With r²SCAN+rVV10, we obtain for the band of the bend of NH bonded to two Si (mixed with the torsion of OH bonded to Si; the lower in wavenumber of 2 such; one mode per cell) at the reacting site before the step O-H* + Hf(NMe2)4 → O-Hf(NMe2)3* + HNMe2 on β-Si3N4(0001) with 6.0 OH and 6.0 NH per nm² (1.5 nm² cell) (remark: not checked against measurements) an infrared intensity (per cell, field normal to the surface) of 4.4 km/mol.
Calculations on an O atom (bonded to 2 Ga and 1 Zn; 3.36 Å from the defect) at an O vacancy holding one H (charge -1; as H on metal; the missing O was bonded to 3 Ga; nearest metals Ga at 1.6 Å, Ga at 2.1 Å, Ga at 2.2 Å, Zn at 3.2 Å and Ga at 3.6 Å) in a-Ga-Zn-O (cation ratio Ga:Zn = 5:1) with LAK on r²SCAN geometries (remark: such values missed their lab check; a learned potential made the glass; metals trap two of the electrons; the sign means little, as η is near 1) yield a quadrupole coupling C_Q of ¹⁷O of 4.52 MHz.
With rev-vdW-DF2, we obtain for the elementary step Ir(cyclo[CCH2CH2CHCHCH2CH2CH])(MeCp)(ads) → Ir(MeCp)(ads) + cyclo[CCH2CH2CHCHCH2CH2CH](ads) on Ir(100) (remark: this method puts whole depositions too far uphill; an adsorbate's ring lies on the surface, and has nearly left its metal) a reaction energy (each species adsorbed separately) of -0.31 eV.
With ωB97M-V//ωB97X-D3(BJ), we obtain for the gas-phase dissociative electron attachment e⁻ + In(OH)(Me-amd)2 → In(OH)(Me-amd) + Me-amd⁻ (Me-amd: N,N'-dimethylacetamidinato) (remark: not checked against measurements) a thermochemical threshold energy at 0 K of 1.62 eV.
With r²SCAN molecular dynamics, we obtain for the recoil ejection of GaCl from the surface of OH-terminated a-InGaZnO4, reconstructed, then dosed with HCl at 1.7 nm⁻² (outward normal recoil of the entire GaCl group, E = 9.045 eV (3 Ga-O bonds to the substrate, Ga depth 1.71 Å from the topmost atom), 1.16 nm² lateral cell, 0 K, 1 trajectory, ejected fragment = kicked atoms + ligands carried along − any that split off) (remark: may be off, as the trajectory didn't conserve energy well; a learned potential made the glass) a force pulling the departing fragment back (at 13.3 fs) of 3.68 eV/Å, a force pulling the departing fragment back (at 26.8 fs) of 4.94 eV/Å, a force pulling the departing fragment back (at 44.8 fs) of 4.10 eV/Å, a force pulling the departing fragment back (at 68.8 fs) of 2.29 eV/Å, a force pulling the departing fragment back (at 100.3 fs) of 0.59 eV/Å and a force pulling the departing fragment back (at 139.3 fs) of 0.59 eV/Å.
With binary-encounter-Bethe (BEB) theory on Hartree-Fock orbitals with an ωB97M-V threshold, we obtain for gaseous VBr2 (name: vanadium dibromide) (remark: not checked against measurements) a peak total electron-impact ionization cross section of 11.3 Å² and an electron energy at the peak of the ionization cross section of 64 eV.
With rev-vdW-DF2, we obtain for the reaction CH3OH* + Cl* → CH3O* + HCl* on Ru(0001) precovered with 5.9 Cl per nm² (1.02 nm² surface supercell) (remark: not checked against measurements) a reaction energy (each species adsorbed separately) of 1.03 eV.
With r²SCAN+rVV10, we obtain for O-covered ZrN(100) at a coverage of 9.5 O atoms/nm², starting from the clean surface (surface unit cell of 0.84 nm²) (remark: a rebuilt layer, which a real surface needn't reach; the slab may be too thin) a number of broken back bonds in the cell of 21.